r²SCAN+D3(BJ) predicts that zinc metagermanate (R3m, rhombohedral) has an E$_{f}$ of -1.5 eV per atom.